DFT results

CCSD(T)//ωB97X-D3(BJ) gives the gas-phase dissociation AlCl3(SMe2) → AlCl3 + Me2S (remark: not checked against measurements) a dissociation energy at 0 K of 1.24 eV.